## substrate-free 1L 2H-WSe2 with one Cl adatom
HSE06 hybrid DFT results
remark: not checked against measurements
binding energy of the free neutral atom to the sheet (positive if bound): 0.68 eV